| Formula | Symmetry | System | Theory | Theoretical band gap [eV] | measured |
|---|---|---|---|---|---|
| ordered In0.5Ga0.5As(11-20) surface | R-3m, rhombohedral | film 7.7 angstroms in thickness | hybrid DFT (HSE06) | 0.00 | In0.5Ga0.5As (alloy, F-43m): band gap = 0.72 eV (polycrystal, 300 K, direct, n = 5e16 to 2.5e18 cm-3, photoconductivity) |
| Ru2CuAl3 | P4/nmm, tetragonal | - | DFT (LDA) | 0.00 | - |
| RuCo2 | Immm, orthorhombic | - | r2SCAN+rVV10 | 0.00 | - |
| Nb2Mo3S7Se3 | Cm | sheet, 1 layer | HSE06+D3(BJ) | 0.55 | - |
| Mg5AgIn4(110) surface | P4/mmm, tetragonal | film 4.6 angstroms in thickness | hybrid DFT (HSE06) | 0.00 | - |
| HfTa4C5(001) surface | I4/m, tetragonal | film 8.9 angstroms in thickness | hybrid DFT (HSE06) | 0.00 | - |
| Sr2PtH6(110) surface | Cmce, orthorhombic | film 5.1 angstroms in thickness | N12-SX | 3.44 | - |
| ordered ZnS0.4Se0.2Te0.4(11-20) surface | R3m, rhombohedral | film 4.0 angstroms in thickness | DFT (LDA) | 2.75 | - |
| Tl2ZrF6(10-10) surface | P-3m1, trigonal | film 5.3 angstroms in thickness | hybrid DFT (HSE06) | 6.48 | - |
| Cd4S3Te | Cm | (010) surface, 6.4 Å film | vdW-DF3-opt1 | 1.70 | - |
| CrIr5 | P-62m, hexagonal | - | hybrid DFT (HSE06) | 0.00 | - |
| TiIr | - | (010) film, about 8 Å thick ({110} on the underlying tetragonal axes), with Co for the outermost Ir | hybrid DFT (HSE06) | 0.00 | - |
| ordered Ti0.5Hf0.5PtSe4 | P2/m, monoclinic | - | N12-SX | 0.57 | - |
| Li3Al2GaO6 | C2/m, monoclinic | - | DFT-PBEsol | 5.16 | - |
| Ni2AuIn4 | - | (10-11) thin film, about 7 Å thick, orientation given in the ordered crystal's axes, with silver in place of the outermost indium | DFT-PBEsol | 0.00 | - |
| MgIrZn(110) surface | I4mm, tetragonal | film 4.4 angstroms in thickness | DFT (r2SCAN) | 0.00 | - |